GGA-PBE predicts that rhombohedral Ti₂CN (space group R-3m) has a formation enthalpy of -1.31 eV/atom.
r²SCAN gives hexagonal BaZnCO₃F₂ (space group P6₃/m) a formation enthalpy of -2.57 eV/atom.
GGA-PBE gives Ca5Ag3 (space group I4/mcm) a formation enthalpy of -0.29 eV/atom.
HSE gives tetragonal CrNaRb₂F₅ (space group P4/mmm) a formation enthalpy of -2.81 eV/atom.
GGA-PBE gives hexagonal LiNa₂As (space group P6₃/mmc) a formation enthalpy of -0.52 eV/atom.
r2SCAN+U predicts that Cr2OCl2 (space group C2/m) has a formation enthalpy of -1.42 eV/atom.
r2SCAN+U gives monoclinic MoWCl₆ (space group C2) a formation enthalpy of -1.18 eV/atom.
r2SCAN+rVV10 predicts that Ba(OH)2·H2O (space group Cm) has a formation enthalpy of -1.63 eV/atom. In the lab, Ba(OH)2(H2O) (phase not stated) shows a formation enthalpy of -299 kcal/mol (298 K).
r²SCAN gives KTaV2O8 (space group P-3m1) (no spin) a formation enthalpy of -2.72 eV/atom.
r²SCAN predicts that monoclinic U₃CS (space group Cm) has a formation enthalpy of -0.75 eV/atom.
r2SCAN+rVV10 predicts that triclinic TiCs₂SiS₆ (space group P-1) has a formation enthalpy of -1.23 eV/atom.
r²SCAN gives monoclinic Fe₂KTe₃ (space group P2₁/m) a formation enthalpy of -0.48 eV/atom.
r²SCAN predicts that hexagonal Bi₃CuPr₅ (space group P6₃/mcm) has a formation enthalpy of -0.84 eV/atom.
r2SCAN+rVV10 predicts that tetragonal BiEu₂O₄Cl (space group P4mm) has a formation enthalpy of -2.59 eV/atom.
r²SCAN gives orthorhombic Cu₃PO₄ (space group Pmn2₁) a formation enthalpy of -1.22 eV/atom.
r2SCAN+rVV10 gives orthorhombic CuAc₂RbSe₄ (space group Cmcm) a formation enthalpy of -1.81 eV/atom.
PBE0 predicts that hexagonal Li₂O₂ (space group P-6m2) has a formation enthalpy of -1.41 eV/atom. As measured, Li2O2 (P63/mmc) has a formation enthalpy of -634.3 kJ/mol (298.15 K).
r2SCAN+rVV10 gives orthorhombic In₂Te₃ (space group Imm2) a formation enthalpy of -0.41 eV/atom. In experiments on In2Te3 (β, F-43m), the formation enthalpy is -199 kJ/mol.
r²SCAN predicts that Sr3Cu2O7 (space group I4/mmm) has a formation enthalpy of -1.81 eV/atom.
HSE06+D3 predicts that hexagonal BaICl (space group P6₃/mmc) has a formation enthalpy of -2.46 eV/atom.
r²SCAN gives monoclinic Li₃Al₂H₁₂B (space group P2₁) a formation enthalpy of -0.24 eV/atom.
r²SCAN gives orthorhombic LiBO₂ (space group Cmc2₁) a formation enthalpy of -2.50 eV/atom. When LiBO2 (P21/c) is measured, the formation enthalpy is -1032.2 kJ/mol (298.15 K).
GGA-PBE predicts that orthorhombic CrMnBaF₇ (space group Imma) has a formation enthalpy of -2.90 eV/atom.
HSE gives orthorhombic Y₃O₄Br (space group Cmcm) a formation enthalpy of -3.49 eV/atom.
r²SCAN gives monoclinic NpAsSe (space group P2₁/m) a formation enthalpy of -1.51 eV/atom.
r²SCAN gives scheelite-type ZnSrF₄ a formation enthalpy of -3.40 eV/atom.
r2SCAN+U predicts that CoFe2O4 (space group Imma) has a formation enthalpy of -1.60 eV/atom. Measurements on CoFe2O4 (Fd-3m) find a formation enthalpy of -1087.4 kJ/mol, or -1.61 eV/atom (298 K).
GGA-PBE gives cubic CoSrKH₆ (space group F-43m) a formation enthalpy of -0.18 eV/atom.
r²SCAN predicts that orthorhombic PtRhEu₂ (space group Amm2) has a formation enthalpy of -0.69 eV/atom.
GGA-PBE predicts that hexagonal OsCr₃H₂ (space group P-6m2) has a formation enthalpy of 0.03 eV/atom.
r²SCAN predicts that orthorhombic Mn₃BiRa₃N₃ (space group Fmmm) has a formation enthalpy of -0.56 eV/atom.
r²SCAN gives LiNiN (space group P4/mmm) a formation enthalpy of -0.14 eV/atom.